Formula  Symmetry  Case  Method  Remark  Result
Ru  P6$_3$/mmc  brittle cleavage on a (0001) plane containing an interstitial hydrogen layer, H coverage 5.26 atoms nm⁻² or 1 per 3 primitive 1×1 cells, no net cell charge, cleavage through a 2.13 Å interlayer gap  r2SCAN  -  traction at a rigid opening displacement of 0.25 Å 29.8 GPa; traction at a rigid opening displacement of 0.45 Å 35.1 GPa; traction at a rigid opening displacement of 0.51 Å 35.4 GPa; traction at a rigid opening displacement of 0.65 Å 34.5 GPa; traction at a rigid opening displacement of 0.9 Å 29.9 GPa; traction at a rigid opening displacement of 1.4 Å 17.8 GPa
Cu  Fm-3m  brittle cleavage along a (100) sheet of Mn solutes occupying Cu lattice sites, Mn coverage 3.92 atoms nm⁻² or 1 per 4 primitive 1×1 cells, no net cell charge, cleavage through a 1.79 Å interlayer gap  r2SCAN  -  traction at a rigid opening displacement of 0.25 Å 17.2 GPa; traction at a rigid opening displacement of 0.45 Å 22.2 GPa; traction at a rigid opening displacement of 0.58 Å 23.0 GPa; traction at a rigid opening displacement of 0.65 Å 22.8 GPa; traction at a rigid opening displacement of 0.9 Å 20.4 GPa; traction at a rigid opening displacement of 1.4 Å 12.7 GPa
GaN  P6$_3$mc  brittle cleavage on a (10-10) plane containing an interstitial hydrogen layer, wurtzite phase, H areal density 6.04 nm⁻², i.e. 1 per in-plane primitive cell, no net charge, cleavage between atomic layers separated by 1.84 Å, mixed Ga/N termination on each side  r2SCAN  -  traction at a rigid opening displacement of 0.25 Å 17.3 GPa; traction at a rigid opening displacement of 0.45 Å 20.2 GPa; traction at a rigid opening displacement of 0.65 Å 17.7 GPa; traction at a rigid opening displacement of 0.9 Å 10.7 GPa; traction at a rigid opening displacement of 1.4 Å 1.32 GPa; traction at a rigid opening displacement of 2.2 Å 0.48 GPa
Ir$_3$Ta  Pm-3m  mode I cleavage on (100), L12, cleavage-plane spacing 1.95 Å, Ir+Ta-terminated on one side and Ir-terminated on the other  r2SCAN  -  traction at a rigid opening displacement of 1.4 Å 28.5 GPa; traction at a rigid opening displacement of 1.9 Å 14.2 GPa; traction at a rigid opening displacement of 2.6 Å 4.92 GPa; traction at a rigid opening displacement of 3.6 Å 1.07 GPa
MoSi$_2$  I4/mmm  brittle cleavage along a (001) sheet of Co solutes occupying Mo lattice sites, C11b structure with 2.44 Co atoms per nm² (equivalently 1 per 4 2D primitive cells), neutral cell, separation between planes 1.33 Å apart, both cleavage faces terminated by Si  r2SCAN  -  traction at a rigid opening displacement of 0.25 Å 26.2 GPa; traction at a rigid opening displacement of 0.45 Å 32.8 GPa; traction at a rigid opening displacement of 0.55 Å 33.3 GPa; traction at a rigid opening displacement of 0.65 Å 32.8 GPa; traction at a rigid opening displacement of 0.9 Å 28.2 GPa; traction at a rigid opening displacement of 1.4 Å 15.2 GPa
CuAu  P4/mmm  cleavage on the (001) plane, L10 structure, cut between atomic planes 1.79 Å apart, with Cu outermost on one side and Au on the other  r2SCAN  -  traction at a rigid opening displacement of 1.4 Å 10.6 GPa; traction at a rigid opening displacement of 1.9 Å 6.09 GPa; traction at a rigid opening displacement of 2.6 Å 2.54 GPa; traction at a rigid opening displacement of 3.6 Å 0.65 GPa
ZrB$_2$  P6/mmm  mode I cleavage on (10-11), AlB$_2$ type structure, separation across a 1.45 Å gap, B/B terminations  r2SCAN  -  traction at a rigid opening displacement of 0.15 Å 27.0 GPa; traction at a rigid opening displacement of 0.3 Å 41.4 GPa; traction at a rigid opening displacement of 0.45 Å 47.3 GPa; traction at a rigid opening displacement of 0.53 Å 47.9 GPa; traction at a rigid opening displacement of 0.6 Å 47.7 GPa; traction at a rigid opening displacement of 0.8 Å 43.8 GPa
Rh  Fm-3m  cleavage through a sheet of Y on Rh sites in the (111) plane, 4.0 Y per nm² or 1 per 4 primitive cells of the plane, neutral cell, cut between atomic planes 2.19 Å apart  r2SCAN  r2SCAN probably overstates the clean faces' magnetism  traction at a rigid opening displacement of 0.25 Å 23.9 GPa; traction at a rigid opening displacement of 0.45 Å 28.9 GPa; traction at a rigid opening displacement of 0.5 Å 29.1 GPa; traction at a rigid opening displacement of 0.65 Å 28.1 GPa; traction at a rigid opening displacement of 0.9 Å 23.9 GPa; traction at a rigid opening displacement of 1.4 Å 14.4 GPa
Ti$_2$AlC  P6$_3$/mmc  mode I cleavage on (11-20), MAX-phase structure, cut between atomic planes 1.53 Å apart, with Ti, Al and C outermost on both sides  r2SCAN  r2SCAN probably overstates the clean faces' magnetism  traction at a rigid opening displacement of 0.15 Å 17.8 GPa; traction at a rigid opening displacement of 0.3 Å 28.5 GPa; traction at a rigid opening displacement of 0.45 Å 34.0 GPa; traction at a rigid opening displacement of 0.6 Å 35.7 GPa; traction at a rigid opening displacement of 0.8 Å 34.2 GPa; traction at a rigid opening displacement of 1.05 Å 29.1 GPa